[r2SCAN+rVV10] adsorbate-free wurtzite ZnO(10-10), ligand transfer O* + COCl2 → O-COCl* + Cl*, which hands Cl to a top Zn atom (originally bonded to 3 O), cell area 1.34 nm²: Cl-Zn distance at the transition state (a bond that the reaction forms) = 3.62 Å, C-O distance at the transition state (a bond that the reaction forms) = 2.13 Å, C-Cl distance at the transition state (a bond that the reaction breaks) = 1.75 Å, lower bound on the transition state's imaginary frequency = 137 cm-1